Simulation summary

According to revPBE, NiSi₃P₄ in I4̄2m, no. 121 has a calculated direct gap Eg,dir of 0.523 eV.
According to DFT-LDA, a sheet of SnSe (remark: doubtful: the k-points may have missed a band edge, or a crossing of bands) has a calculated direct gap Eg,dir of 0.733 eV.
At the optB88-vdW level, In₂GaAlO₆ in P6̄m2, no. 187 shows a calculated direct gap Eg,dir of 2.132 eV.
At the DFT (PBEsol) level, a two-dimensional structure of SnSiS₂Se₂ (biaxial in-plane strain ε = +1.5%) shows a calculated direct gap Eg,dir of 0.607 eV.
According to LDA (VWN), WMoTe₄ in Pmma, no. 51 (+1% [001] uniaxial strain) has a calculated direct gap Eg,dir of 0.829 eV.
At the HSEsol level, a sheet of ScInSb2Se6 shows a calculated direct gap Eg,dir of 1.626 eV.
At the DFT-LDA level, KO3Br in R3m (+4.5% shear strain between [0001] and [11-20]) shows a calculated direct gap Eg,dir of 2.643 eV.
According to PBE0@PBE, Pb₄S₂SeTe in Pm, no. 6 has a calculated direct gap Eg,dir of 1.278 eV.